DFT (PBEsol) gives the (100) Ra2ZrO4 surface (I4/mmm) (10.5 Å film) an electron affinity of 1.3 eV.